Q: What does r2SCAN give for a Ga atom (bonded to 4 O; 3.47 Å from the defect) at an O vacancy (charge +2; the missing O was bonded to 2 In and 1 Ga; nearest metals Ga at 1.9 Å, In at 2.4 Å, In at 2.6 Å, Ga at 3.5 Å and Ga at 3.5 Å) in a-InGaZnO₄ model prepared by cooling at 270 K/ps (remark: not checked against measurements; a learned potential made the glass; without the cell's charged background, about 0.2 eV higher per unit of positive charge; with the core hole its sign may differ)?
A: The initial-state Ga 1s core-level binding energy shift relative to the Ga average in the defect-free film is 0.53 eV and the Ga 1s binding energy shift in the initial-state approximation, relative to the same atom without the defect is 0.28 eV.

Q: What does transition-state theory on ωB97M-V//r2SCAN+rVV10 give for the reaction O-[C3H9Si]* + Hf(MeCp)2Me2 → O-Hf(MeCp)2Me* + [C3H9Si]Me (Hf(MeCp)2Me2 = dimethylbis(methylcyclopentadienyl)hafnium) at a full inhibitor layer of (dimethylamino)trimethylsilane (bound by SiMe3(NMe2) + H* → SiC3H9* + C2H7N; 2.8 per nm²), less one molecule per cell, on amorphous SiO₂ with 4.1 OH/nm² (supercell area 1.45 nm², p_gas = 10 Pa) (remark: not checked against measurements; a higher saddle may lie on the way; from a constrained structure, not a true saddle; one patch of a glass that a learned potential made; the slab has a lower form; with estimated vibrations)?
A: The log10 of net reaction events per site per second at 150 °C, disregarding competing reactions is -31.6, the log10 of net reaction events per site per second at 250 °C, disregarding competing reactions is -26.0 and the log10 of net reaction events per site per second at 350 °C, disregarding competing reactions is -22.2.